Relaxed structures from a DFT study of Se on N's site at the threading edge (a-type) dislocation in AlN (P63mc)

They can include metastable forms and reference structures, such as a clean host or a free molecule. Learned potentials proposed many of the starting structures, and made any amorphous part.

The defect in the dipole's cell (Al340N339Se, charge -2, net moment 1 μB), relaxed in r2SCAN:
680
Lattice="26.4386 0 -0.0002 1.6211 26.9622 -0.0001 0 0 9.9566" pbc="T T T"
Al 22.142 16.168 0
Al 17.993 19.282 -0.001
Al 18.815 24.61 0.007
Al 20.783 18.813 0.069
Al 19.979 21.965 0.122
N 6.071 8.871 1.838
N 8.931 9.108 1.813
N 20.767 18.978 1.829
N 23.507 19.039 1.814
N 24.355 21.906 1.833
N 18.974 0.139 1.905
N 22.235 0.136 1.904
N 15.666 0.301 1.905
N 25.556 0.301 1.898
N 2.431 0.479 1.896
N 12.356 0.484 1.9
N 5.744 0.657 1.899
N 9.038 0.714 1.905
N 20.618 2.799 1.898
N 23.835 2.839 1.898
N 17.406 2.851 1.901
N 0.668 2.979 1.896
N 14.141 3 1.902
N 3.974 3.16 1.896
N 10.816 3.21 1.89
N 7.346 3.384 1.903
N 19.075 5.499 1.894
N 22.211 5.485 1.893
N 15.943 5.595 1.893
N 25.368 5.553 1.894
N 2.123 5.707 1.895
N 12.798 5.769 1.877
N 5.347 5.946 1.896
N 8.524 6.438 1.88
N 20.656 8.185 1.886
N 23.698 8.209 1.885
N 17.623 8.255 1.886
N 26.722 8.329 1.883
N 14.618 8.403 1.882
N 3.246 8.543 1.876
N 11.657 8.577 1.871
N 19.177 10.93 1.879
N 22.157 10.895 1.877
N 25.129 10.985 1.877
N 16.225 11.078 1.88
N 1.62 11.192 1.877
N 13.299 11.273 1.877
N 4.51 11.462 1.868
N 10.451 11.591 1.859
N 7.435 11.666 1.852
N 20.672 13.595 1.868
N 23.625 13.628 1.868
N 17.743 13.745 1.875
N 26.538 13.842 1.872
N 14.833 13.963 1.881
N 3.004 14.096 1.875
N 11.937 14.201 1.875
N 5.947 14.283 1.87
N 8.954 14.312 1.87
N 22.151 16.242 1.856
N 19.24 16.379 1.86
N 25.035 16.471 1.853
N 16.356 16.644 1.879
N 1.494 16.74 1.875
N 4.449 16.925 1.877
N 13.437 16.852 1.881
N 7.452 17.001 1.878
N 10.462 16.976 1.88
N 17.949 19.302 1.869
N 26.344 19.368 1.867
N 15.015 19.503 1.883
N 2.884 19.556 1.877
N 12.014 19.635 1.885
N 5.918 19.664 1.882
N 8.972 19.691 1.885
N 19.961 21.915 1.915
N 16.868 22.064 1.885
N 27.538 22.117 1.869
N 13.714 22.246 1.892
N 4.266 22.266 1.886
N 10.569 22.344 1.892
N 7.424 22.351 1.89
N 22.222 24.357 1.912
N 18.803 24.591 1.916
N 25.637 24.589 1.893
N 2.51 24.782 1.892
N 15.503 24.765 1.901
N 5.779 24.939 1.894
N 9.015 25.017 1.898
N 12.235 24.952 1.9
Al 7.586 8.051 2.439
Al 19.001 1.947 2.481
Al 22.227 1.946 2.479
Al 15.738 2.09 2.484
Al 25.501 2.089 2.479
Al 2.362 2.267 2.477
Al 12.449 2.26 2.491
Al 5.703 2.466 2.474
Al 9.057 2.547 2.478
Al 20.635 4.597 2.482
Al 23.803 4.636 2.481
Al 17.48 4.65 2.483
Al 0.568 4.767 2.48
Al 14.325 4.79 2.484
Al 3.808 4.948 2.473
Al 7.141 5.212 2.457
Al 19.116 7.294 2.484
Al 22.183 7.278 2.483
Al 25.25 7.346 2.483
Al 16.068 7.39 2.485
Al 1.85 7.492 2.484
Al 13.057 7.549 2.488
Al 4.811 7.704 2.48
Al 10.06 7.816 2.493
Al 17.658 10.045 2.483
Al 20.657 9.973 2.482
Al 23.668 9.997 2.482
Al 26.656 10.121 2.481
Al 14.697 10.197 2.481
Al 3.157 10.334 2.477
Al 11.76 10.394 2.468
Al 6.04 10.62 2.472
Al 8.924 10.783 2.472
Al 19.169 12.712 2.48
Al 22.155 12.673 2.478
Al 25.135 12.767 2.479
Al 16.228 12.87 2.48
Al 1.624 12.983 2.477
Al 13.311 13.074 2.476
Al 4.529 13.235 2.477
Al 10.422 13.339 2.479
Al 7.456 13.405 2.479
Al 20.659 15.364 2.475
Al 23.643 15.397 2.478
Al 17.734 15.533 2.48
Al 26.554 15.628 2.475
Al 14.836 15.764 2.479
Al 3.022 15.881 2.478
Al 5.968 16.049 2.481
Al 11.92 15.976 2.482
Al 8.952 16.078 2.482
Al 22.109 18.002 2.473
Al 19.295 18.177 2.467
Al 25.012 18.235 2.489
Al 16.43 18.447 2.48
Al 1.45 18.531 2.476
Al 13.483 18.641 2.482
Al 4.427 18.706 2.479
Al 7.452 18.78 2.48
Al 10.481 18.757 2.481
Al 23.143 20.687 2.536
Al 18.405 21.063 2.476
Al 26.052 21.137 2.481
Al 2.726 21.336 2.472
Al 15.248 21.285 2.476
Al 5.866 21.449 2.475
Al 12.118 21.422 2.477
Al 8.995 21.477 2.478
Al 20.415 23.579 2.504
Al 24.003 23.673 2.481
Al 17.103 23.837 2.475
Al 27.348 23.888 2.473
Al 4.181 24.05 2.473
Al 13.828 24.035 2.476
Al 7.413 24.144 2.475
Al 10.612 24.137 2.477
Al 22.216 26.2 2.478
Al 18.899 26.36 2.49
Al 25.554 26.376 2.478
Al 15.591 26.55 2.482
Al 2.436 26.564 2.476
Al 5.745 26.733 2.474
Al 9.024 26.824 2.475
Al 12.276 26.756 2.477
Al 11.314 4.864 2.556
N 11.207 4.974 4.331
N 7.532 8.034 4.293
N 6.034 10.608 4.344
N 8.917 10.761 4.326
N 20.655 15.338 4.349
N 22.125 17.984 4.317
N 19.247 18.114 4.335
N 23.174 20.75 4.302
N 19.004 1.96 4.391
N 22.231 1.966 4.388
N 15.748 2.101 4.391
N 25.501 2.117 4.384
N 2.356 2.292 4.384
N 12.445 2.299 4.397
N 5.693 2.488 4.39
N 9.051 2.582 4.4
N 20.639 4.604 4.383
N 23.802 4.648 4.381
N 17.488 4.655 4.382
N 0.558 4.781 4.379
N 14.334 4.798 4.374
N 3.784 4.957 4.375
N 7.096 5.21 4.369
N 19.121 7.289 4.376
N 22.183 7.276 4.375
N 25.244 7.343 4.373
N 16.078 7.381 4.373
N 1.83 7.482 4.368
N 13.08 7.536 4.362
N 4.772 7.68 4.359
N 10.092 7.724 4.363
N 17.655 10.031 4.37
N 20.657 9.962 4.37
N 23.671 9.988 4.369
N 26.661 10.107 4.368
N 14.695 10.18 4.368
N 3.16 10.316 4.365
N 11.757 10.372 4.361
N 19.163 12.692 4.364
N 22.159 12.658 4.362
N 16.215 12.848 4.368
N 25.146 12.752 4.363
N 1.638 12.963 4.366
N 13.297 13.053 4.369
N 4.54 13.22 4.36
N 10.408 13.321 4.355
N 7.459 13.389 4.352
N 23.649 15.383 4.353
N 17.718 15.503 4.364
N 26.566 15.608 4.363
N 14.821 15.74 4.371
N 3.033 15.863 4.365
N 5.975 16.037 4.364
N 11.908 15.959 4.368
N 8.949 16.067 4.364
N 25.009 18.22 4.355
N 16.409 18.419 4.371
N 1.454 18.516 4.364
N 13.473 18.627 4.375
N 4.431 18.697 4.371
N 10.477 18.75 4.374
N 7.452 18.775 4.372
N 18.31 21.056 4.382
N 26.082 21.149 4.366
N 2.738 21.341 4.377
N 15.23 21.287 4.39
N 12.113 21.424 4.384
N 5.87 21.454 4.379
N 8.995 21.481 4.381
N 20.47 23.565 4.417
N 24.017 23.705 4.382
N 17.099 23.864 4.395
N 27.351 23.914 4.385
N 4.183 24.07 4.384
N 13.824 24.054 4.391
N 7.414 24.159 4.385
N 10.61 24.15 4.387
N 22.221 26.22 4.398
N 18.913 26.357 4.404
N 25.559 26.412 4.385
N 2.438 26.595 4.385
N 15.589 26.578 4.394
N 5.745 26.757 4.387
N 9.023 26.845 4.391
N 12.271 26.781 4.393
Al 5.32 5.949 4.946
Al 8.433 6.512 4.945
Al 8.922 9.042 4.947
Al 20.728 19.072 4.895
Al 20.101 21.663 4.913
Al 18.973 0.147 4.968
Al 22.235 0.154 4.962
Al 15.676 0.307 4.971
Al 25.554 0.328 4.965
Al 2.431 0.508 4.965
Al 12.357 0.526 4.974
Al 5.746 0.685 4.963
Al 9.041 0.748 4.965
Al 20.617 2.808 4.966
Al 17.406 2.862 4.966
Al 23.835 2.855 4.964
Al 0.665 3.001 4.962
Al 14.147 3.022 4.964
Al 3.968 3.185 4.959
Al 10.824 3.306 4.971
Al 7.337 3.416 4.958
Al 19.074 5.5 4.967
Al 22.208 5.489 4.967
Al 15.94 5.594 4.966
Al 25.364 5.56 4.963
Al 2.113 5.714 4.957
Al 12.776 5.763 4.957
Al 17.619 8.245 4.97
Al 20.653 8.181 4.97
Al 23.697 8.206 4.969
Al 26.721 8.322 4.968
Al 14.614 8.387 4.97
Al 3.243 8.524 4.966
Al 11.648 8.543 4.971
Al 6.076 8.846 4.954
Al 19.17 10.918 4.971
Al 22.157 10.887 4.97
Al 25.135 10.975 4.969
Al 16.212 11.059 4.97
Al 1.633 11.173 4.968
Al 13.285 11.244 4.967
Al 4.525 11.442 4.964
Al 7.445 11.633 4.961
Al 10.434 11.551 4.963
Al 20.667 13.587 4.968
Al 23.627 13.625 4.967
Al 17.731 13.728 4.969
Al 26.55 13.827 4.967
Al 14.819 13.939 4.968
Al 3.02 14.076 4.966
Al 11.92 14.173 4.969
Al 5.961 14.262 4.967
Al 8.952 14.291 4.965
Al 22.133 16.264 4.951
Al 19.24 16.374 4.963
Al 25.033 16.462 4.972
Al 16.352 16.624 4.967
Al 1.5 16.726 4.965
Al 13.43 16.833 4.971
Al 4.456 16.91 4.969
Al 7.455 16.99 4.97
Al 10.459 16.962 4.971
Al 23.464 19.076 4.96
Al 17.967 19.282 4.963
Al 26.331 19.369 4.96
Al 2.878 19.55 4.97
Al 15.024 19.492 4.974
Al 12.018 19.628 4.974
Al 5.918 19.661 4.971
Al 8.974 19.687 4.972
Al 24.369 21.906 5.015
Al 16.879 22.076 4.978
Al 27.542 22.128 4.98
Al 4.267 22.277 4.97
Al 13.719 22.255 4.974
Al 7.427 22.361 4.97
Al 10.573 22.352 4.971
Al 22.223 24.363 4.964
Al 18.844 24.534 4.969
Al 25.627 24.615 4.973
Al 2.507 24.809 4.968
Al 15.513 24.787 4.971
Al 5.78 24.961 4.967
Al 9.019 25.037 4.968
Al 12.238 24.975 4.969
N 8.345 6.438 6.833
N 6.08 8.871 6.822
N 8.977 9.057 6.804
N 4.512 11.464 6.846
N 10.456 11.588 6.838
N 7.446 11.651 6.832
N 20.669 13.584 6.844
N 23.625 13.624 6.844
N 5.951 14.278 6.849
N 8.955 14.309 6.849
N 22.139 16.211 6.813
N 19.242 16.375 6.842
N 20.76 18.935 6.82
N 23.375 19.136 6.811
N 26.323 19.382 6.843
Al 21.709 20.523 6.841
N 24.413 21.973 6.848
N 18.977 0.133 6.884
N 22.235 0.145 6.88
N 15.675 0.285 6.882
N 25.561 0.313 6.875
N 2.43 0.478 6.874
N 12.352 0.508 6.884
N 5.742 0.655 6.878
N 9.041 0.727 6.885
N 17.41 2.846 6.879
N 20.617 2.799 6.876
N 23.835 2.841 6.876
N 0.668 2.982 6.874
N 14.154 2.994 6.88
N 3.966 3.156 6.875
N 10.808 3.283 6.885
N 7.326 3.385 6.885
N 19.08 5.497 6.872
N 22.211 5.485 6.871
N 15.961 5.59 6.873
N 25.366 5.554 6.871
N 2.112 5.707 6.872
N 12.867 5.76 6.854
N 5.299 5.934 6.874
N 20.658 8.184 6.864
N 23.699 8.209 6.863
N 17.629 8.253 6.864
N 26.721 8.331 6.861
N 14.635 8.405 6.862
N 3.245 8.545 6.854
N 11.693 8.608 6.851
N 19.177 10.926 6.856
N 22.157 10.892 6.855
N 25.13 10.985 6.855
N 16.227 11.079 6.859
N 1.619 11.196 6.856
N 13.305 11.281 6.858
N 17.743 13.743 6.854
N 26.532 13.854 6.854
N 14.835 13.967 6.859
N 3.004 14.098 6.853
N 11.937 14.201 6.853
N 25.01 16.505 6.852
N 16.359 16.647 6.858
N 1.49 16.745 6.852
N 4.448 16.922 6.855
N 13.438 16.854 6.859
N 7.452 17 6.857
N 10.462 16.977 6.858
N 17.965 19.303 6.852
N 15.022 19.505 6.861
N 2.874 19.552 6.858
N 12.017 19.637 6.864
N 5.916 19.663 6.862
N 8.973 19.691 6.863
N 20.192 21.803 6.87
N 16.919 22.06 6.884
N 27.541 22.113 6.877
N 13.727 22.247 6.876
N 4.266 22.264 6.869
N 10.574 22.345 6.872
N 7.426 22.351 6.87
N 22.227 24.365 6.896
N 18.832 24.535 6.883
N 25.651 24.629 6.878
N 2.511 24.784 6.873
N 15.509 24.765 6.881
N 5.778 24.938 6.874
N 9.017 25.019 6.877
N 12.239 24.957 6.879
Al 7.078 5.213 7.447
Al 10.122 7.657 7.43
Al 7.598 8.048 7.437
Al 11.766 10.391 7.45
Al 8.94 10.749 7.44
Al 20.655 15.347 7.446
Al 23.639 15.39 7.444
Al 26.539 15.652 7.448
Al 22.135 17.938 7.418
Al 19.283 18.15 7.436
Al 24.91 18.33 7.404
Al 1.42 18.538 7.447
Al 18.469 21.053 7.425
Al 25.961 21.159 7.409
Al 2.717 21.333 7.448
Al 20.46 23.579 7.438
Al 24.023 23.649 7.425
Al 27.337 23.889 7.44
Al 19.001 1.943 7.458
Al 22.227 1.951 7.456
Al 15.742 2.081 7.459
Al 25.503 2.096 7.456
Al 2.359 2.264 7.455
Al 12.43 2.313 7.462
Al 5.697 2.462 7.452
Al 9.063 2.572 7.453
Al 17.487 4.647 7.461
Al 20.637 4.597 7.46
Al 23.802 4.638 7.459
Al 0.563 4.768 7.458
Al 14.337 4.785 7.465
Al 3.787 4.944 7.456
Al 11.203 5.068 7.526
Al 19.119 7.292 7.462
Al 22.184 7.278 7.461
Al 25.25 7.346 7.461
Al 16.074 7.386 7.462
Al 1.849 7.493 7.461
Al 13.066 7.542 7.455
Al 4.811 7.701 7.453
Al 17.657 10.043 7.46
Al 20.657 9.971 7.459
Al 23.669 9.997 7.459
Al 26.657 10.122 7.459
Al 14.698 10.197 7.458
Al 3.157 10.336 7.455
Al 6.041 10.618 7.451
Al 19.167 12.705 7.456
Al 22.155 12.669 7.454
Al 25.135 12.767 7.455
Al 16.227 12.87 7.458
Al 1.621 12.99 7.455
Al 13.312 13.077 7.455
Al 4.528 13.236 7.456
Al 10.422 13.335 7.457
Al 7.461 13.395 7.456
Al 17.732 15.529 7.452
Al 14.838 15.767 7.457
Al 3.016 15.884 7.455
Al 5.968 16.046 7.458
Al 11.921 15.976 7.46
Al 8.952 16.077 7.459
Al 16.435 18.451 7.454
Al 13.487 18.643 7.459
Al 4.42 18.704 7.455
Al 7.451 18.78 7.458
Al 10.483 18.758 7.46
Al 15.269 21.284 7.451
Al 5.865 21.448 7.454
Al 12.125 21.422 7.457
Al 8.997 21.478 7.456
Al 17.112 23.84 7.454
Al 4.178 24.049 7.45
Al 13.832 24.038 7.455
Al 7.414 24.145 7.453
Al 10.614 24.14 7.456
Al 22.224 26.203 7.45
Al 18.909 26.336 7.45
Al 25.559 26.395 7.451
Al 2.434 26.565 7.452
Al 15.588 26.558 7.458
Al 5.743 26.732 7.452
Al 9.026 26.83 7.452
Al 12.278 26.766 7.455
N 1.831 7.481 9.346
N 13.078 7.533 9.341
N 4.771 7.68 9.333
N 10.081 7.721 9.348
N 7.53 8.021 9.3
N 17.653 10.029 9.348
N 20.656 9.96 9.348
N 23.673 9.985 9.347
N 26.664 10.104 9.346
N 14.694 10.18 9.346
N 3.161 10.316 9.343
N 11.754 10.37 9.349
N 6.035 10.609 9.323
N 8.916 10.767 9.295
N 22.16 12.65 9.34
N 19.157 12.684 9.342
N 25.154 12.742 9.34
N 16.213 12.848 9.346
N 1.641 12.963 9.343
N 13.296 13.054 9.349
N 4.54 13.221 9.339
N 10.409 13.322 9.334
N 7.459 13.391 9.329
N 20.646 15.313 9.327
N 23.662 15.351 9.326
N 17.715 15.504 9.337
N 26.574 15.609 9.334
N 14.823 15.743 9.349
N 3.034 15.865 9.343
N 5.975 16.038 9.341
N 11.909 15.96 9.346
N 8.949 16.068 9.342
N 22.141 17.862 9.286
N 19.275 18.119 9.311
N 24.997 18.232 9.297
N 16.435 18.427 9.346
N 1.44 18.52 9.343
N 4.427 18.697 9.348
Se 22.212 20.963 9.283
N 19.003 1.97 9.368
N 22.232 1.975 9.366
N 15.743 2.111 9.367
N 25.504 2.124 9.363
N 2.357 2.292 9.363
N 12.447 2.293 9.369
N 5.694 2.487 9.37
N 9.051 2.575 9.376
N 20.639 4.608 9.361
N 17.488 4.658 9.362
N 23.803 4.651 9.36
N 0.561 4.783 9.359
N 14.332 4.8 9.364
N 3.788 4.959 9.362
N 11.194 4.971 9.358
N 7.109 5.214 9.372
N 19.12 7.29 9.354
N 22.184 7.277 9.353
N 25.245 7.343 9.351
N 16.077 7.381 9.353
N 13.484 18.628 9.353
N 7.452 18.776 9.35
N 10.481 18.75 9.352
N 18.447 21.057 9.353
N 25.985 21.136 9.35
N 2.715 21.335 9.357
N 15.265 21.282 9.361
N 12.124 21.423 9.361
N 5.863 21.453 9.358
N 8.996 21.48 9.359
N 20.432 23.673 9.374
N 24.02 23.745 9.367
N 17.11 23.865 9.373
N 27.34 23.913 9.361
N 4.179 24.067 9.362
N 10.611 24.148 9.365
N 13.829 24.051 9.369
N 7.413 24.157 9.363
N 22.224 26.243 9.375
N 18.902 26.393 9.365
N 25.562 26.435 9.366
N 2.436 26.595 9.364
N 15.591 26.575 9.37
N 5.744 26.756 9.366
N 9.022 26.842 9.368
N 12.271 26.777 9.372
Al 18.969 0.163 9.944
Al 22.235 0.169 9.943
Al 15.668 0.324 9.947
Al 25.559 0.339 9.944
Al 2.431 0.508 9.943
Al 12.359 0.521 9.942
Al 5.747 0.683 9.941
Al 9.04 0.743 9.94
Al 20.616 2.813 9.945
Al 17.403 2.867 9.944
Al 23.836 2.86 9.942
Al 0.668 3.004 9.942
Al 14.14 3.024 9.936
Al 3.972 3.185 9.938
Al 10.833 3.288 9.918
Al 7.346 3.413 9.931
Al 19.073 5.502 9.946
Al 22.209 5.49 9.945
Al 15.939 5.595 9.941
Al 25.366 5.561 9.942
Al 2.116 5.715 9.937
Al 12.762 5.757 9.915
Al 5.336 5.955 9.922
Al 8.514 6.512 9.895
Al 17.617 8.244 9.948
Al 20.653 8.179 9.948
Al 23.697 8.204 9.948
Al 26.722 8.32 9.946
Al 14.61 8.386 9.942
Al 3.243 8.524 9.943
Al 11.635 8.533 9.925
Al 6.072 8.846 9.928
Al 8.919 9.05 9.904
Al 19.167 10.913 9.95
Al 22.157 10.881 9.949
Al 25.139 10.969 9.948
Al 16.211 11.059 9.947
Al 1.634 11.173 9.945
Al 13.284 11.244 9.942
Al 4.525 11.442 9.942
Al 7.446 11.636 9.935
Al 10.431 11.552 9.938
Al 20.661 13.566 9.949
Al 23.636 13.601 9.948
Al 17.729 13.726 9.948
Al 26.554 13.823 9.942
Al 14.819 13.94 9.946
Al 3.021 14.077 9.944
Al 11.92 14.174 9.946
Al 5.961 14.263 9.944
Al 8.952 14.292 9.943
Al 19.235 16.351 9.947
Al 25.042 16.444 9.926
Al 16.352 16.626 9.947
Al 1.504 16.725 9.943
Al 4.458 16.91 9.947
Al 7.456 16.99 9.947
Al 10.46 16.962 9.949
Al 26.32 19.356 9.941
Al 2.873 19.546 9.946
Al 5.916 19.66 9.949
Al 8.976 19.687 9.95
Al 24.429 22.023 9.929
Al 27.521 22.125 9.931
Al 4.258 22.275 9.945
Al 13.734 22.251 9.949
Al 7.425 22.359 9.947
Al 10.577 22.35 9.948
Al 22.209 24.412 9.947
Al 25.642 24.654 9.94
Al 2.504 24.807 9.943
Al 5.778 24.959 9.944
Al 9.019 25.034 9.945
Al 12.239 24.971 9.947
Al 13.431 16.833 9.95
Al 23.455 18.893 9.954
Al 15.038 19.489 9.955
Al 12.024 19.627 9.952
Al 16.911 22.07 9.951
Al 15.513 24.785 9.952
